{"formula": "tetragonal FeRu2 intermetallic", "sg": "I4/mmm", "xc": "r2SCAN", "energy of formation [eV/atom]": 0.12}